{"compound": "ZnPdDy", "space_group": "P-62m, no. 189", "method": "r2SCAN", "small-sphere absorption in water over the 400–700 nm range [μm²/μm³]": 22, "small-sphere absorption in water over the 700–1350 nm range [μm²/μm³]": 5.2}
{"compound": "SnCo2Sc", "space_group": "P63/mmc, no. 194", "method": "r2SCAN", "number of electrons in occupied 5p states per Sn atom": 3.3, "occupied Sn 5p band center relative to the Fermi level [eV]": -3.51}
{"compound": "Zr3TaCo8", "space_group": "R3m", "method": "r2SCAN", "number of electrons in occupied 4d states per Zr atom": 3.2, "occupied Zr 4d band center relative to the Fermi level [eV]": -2.65, "number of electrons in occupied 5d states per Ta atom": 4.1, "occupied Ta 5d band center relative to the Fermi level [eV]": -2.57, "number of electrons in occupied 3d states per Co atom": 7.8, "occupied Co 3d band center relative to the Fermi level [eV]": -2.57}
{"compound": "SnLi2K2Te4", "space_group": "Fmm2, no. 42", "method": "HSE06", "calculated band gap [eV]": 1.7}
{"compound": "AuPtY2", "space_group": "Fm-3m, no. 225", "method": "r2SCAN", "bare intraband plasma frequency ħω_p [eV]": 5.97, "position of the lowest plasmon resonance [eV]": 11.15, "plasmonic quality factor −ε_1/ε_2 at 633 nm": 0.68, "absorptance averaged over the solar spectrum in the opaque limit [%]": 38, "visible light transmittance of a 10 nm film [%]": 59, "interband ε_2 averaged over 800–2500 nm": 13}
{"compound": "In2RuLi", "space_group": "Fm-3m, no. 225", "method": "r2SCAN", "partial DOS of Ru 4d states at E_F per eV and Ru atom": 1.11, "partial DOS of In 5s states at E_F per eV and In atom": 0.034, "partial DOS of In 5p states at E_F per eV and In atom": 0.33}
{"compound": "CsTl2ZrBr8", "space_group": "P2/m", "method": "r2SCAN+rVV10", "small-sphere absorption in water over the 400–700 nm range [μm²/μm³]": 1.1, "small-sphere absorption in water over the 700–1350 nm range [μm²/μm³]": 11}
{"compound": "PtPd2Ni", "space_group": "P4mm, no. 99", "method": "r2SCAN", "G [GPa]": 81.0, "elastic modulus [GPa]": 215, "ν": 0.33, "density [g cm⁻³]": 13.8, "K [GPa]": 207, "universal anisotropy index A^U": 0.59}
{"compound": "CuPt2Ca4", "space_group": "R-3m, no. 166", "method": "r2SCAN", "interband part of Im ε(ω) at a photon energy of 0.5 eV": 40, "interband part of Im ε(ω) at a photon energy of 0.75 eV": 46, "interband part of Im ε(ω) at a photon energy of 1 eV": 38, "interband part of Im ε(ω) at a photon energy of 1.25 eV": 23, "interband part of Im ε(ω) at a photon energy of 1.5 eV": 15, "interband part of Im ε(ω) at a photon energy of 2 eV": 17}
{"compound": "Pb3S2Cl2", "space_group": "C2/m, no. 12", "method": "r2SCAN+rVV10", "shortest Pb–S bond length [Å]": 2.75, "shortest Pb–Cl bond length [Å]": 2.89}
{"compound": "Sc2BC2", "space_group": "I4/mmm", "method": "r2SCAN", "second-order elastic constant C11 [GPa]": 309, "second-order elastic constant C12 [GPa]": 71.3, "second-order elastic constant C13 [GPa]": 36.4, "second-order elastic constant C33 [GPa]": 430, "second-order elastic constant C44 [GPa]": 31.1, "second-order elastic constant C66 [GPa]": 124}
{"compound": "RuY2Si", "space_group": "Amm2, no. 38", "method": "r2SCAN", "K_0 [GPa]": 88}